Simulation summary

When S replacing N neighboring Sc replacing Al (SN–ScAl) in 2H-aluminium nitride (charge 0, spin 1/2, about Cs symmetry, nucleus: Al with 3 N at 1.85 to 1.87 Å and 1 S at 2.19 Å, 3.71 Å from the atom with the most spin, mean of 2 alike) is calculated with r2SCAN on HSE06 geometries, the ²⁷Al nuclear quadrupole coupling constant (NQCC) is 9.96 MHz and the net unpaired spin inside the atomic Voronoi polyhedron is 0.010 electrons.